Simulation summary

Pt2PdTeSe5 (space group Cm) / HSE06+D3(BJ) / calculated VBM–CBM gap 0.0 eV